Simulation summary

Fe5Co4 (space group I4/mmm)
functional: r²SCAN
ratio of the second-largest to the largest principal plasma energy: 0.96
flat-surface absorptance averaged over the solar spectrum: 36 %
visible light transmittance of a film 10 nm thick: 26 %
localised surface plasmon Q factor (−ε1/ε2) for 633 nm light: 0.10
633 nm reflectivity: 54 %
reflectance contrast between polarisations at 633 nm: 1 points

NiAs-type TiSb (space group P63/mmc)
functional: r²SCAN
ratio of the second-largest to the largest principal plasma energy: 0.60
flat-surface absorptance averaged over the solar spectrum: 52 %
visible light transmittance of a film 10 nm thick: 25 %
localised surface plasmon Q factor (−ε1/ε2) for 633 nm light: 0.00
633 nm reflectivity: 46 %
reflectance contrast between polarisations at 633 nm: 5 points

Fe3Co4Si (space group I4/mmm)
functional: r²SCAN
ratio of the second-largest to the largest principal plasma energy: 1
flat-surface absorptance averaged over the solar spectrum: 41 %
visible light transmittance of a film 10 nm thick: 21 %
localised surface plasmon Q factor (−ε1/ε2) for 633 nm light: 0.10
633 nm reflectivity: 58 %
reflectance contrast between polarisations at 633 nm: 1 points

TaW (space group Cmmm)
functional: r²SCAN
ratio of the second-largest to the largest principal plasma energy: 0.99
flat-surface absorptance averaged over the solar spectrum: 35 %
visible light transmittance of a film 10 nm thick: 20 %
localised surface plasmon Q factor (−ε1/ε2) for 633 nm light: 0.06
633 nm reflectivity: 57 %
reflectance contrast between polarisations at 633 nm: 3 points